Formula; Space group; Method; Remark; Na2CuF4–Na2PdF4 mixing energy (P21/c endmembers as reference) [meV atom⁻¹]
Na4CuPdF8; P-1, triclinic; DFT (r2SCAN); doubtful: the cell and its end members may not have kept one structure; 19.93